HSE06 predicts that Pd<sub>6</sub>Si [P4/mmm, #123] (external pressure of 2 GPa) has a theoretical E<sub>gap</sub> of 0.00 eV.
r2SCAN predicts that Pb<sub>7</sub>SnSe<sub>8</sub> [Fm-3m, #225] (using the Pb<sub>7</sub>SnS<sub>8</sub> cell parameters) has a theoretical E<sub>gap</sub> of 0.00 eV.
rVV10 predicts that YRh<sub>2</sub>InGe [P4/nmm, #129] has a theoretical E<sub>gap</sub> of 0.00 eV.
HSE06 predicts that Sr<sub>5</sub>N<sub>2</sub>Se<sub>2</sub> [C2/m, #12] (external pressure of 6 GPa) has a theoretical E<sub>gap</sub> of 1.73 eV.
HSE06 predicts that Ti2SnZrS8 [P3m1] has a theoretical E<sub>gap</sub> of 1.07 eV.
HSE12 gives La3MnAlS7 [P63] (spins alternating (0001) planes) a theoretical E<sub>gap</sub> of 3.40 eV.
PBEsol predicts that CaLa2Ag6 [P6/mmm] (-2.4% uniaxial strain along [11-20], other dimensions held) has a theoretical E<sub>gap</sub> of 0.00 eV.
HSE06 gives YGeTaO<sub>6</sub> [P-31c, #163] a theoretical E<sub>gap</sub> of 5.25 eV.
B1WC gives Na<sub>2</sub>AgPS<sub>4</sub> [I-4, #82] (using the Na<sub>2</sub>AgAsS<sub>4</sub> cell parameters) a theoretical E<sub>gap</sub> of 2.75 eV.
r2SCAN+SOC predicts that Rh<sub>2</sub>Pd<sub>3</sub>Pt<sub>3</sub> [C222, #21] has a theoretical E<sub>gap</sub> of 0.00 eV.
GFN1-xTB (tight binding) gives InB<sub>3</sub>N<sub>3</sub>P [Amm2, #38] (external pressure of 2 GPa) a theoretical E<sub>gap</sub> of 0.00 eV.
r2SCAN+SOC predicts that CaPb<sub>3</sub>Ge<sub>2</sub>O<sub>8</sub> [C2, #5] (+1% uniaxial deformation along [010]) has a theoretical E<sub>gap</sub> of 3.07 eV.